Computed values

According to r²SCAN, alpha-HfMo2O8 has a bulk modulus B_0 of 22 GPa.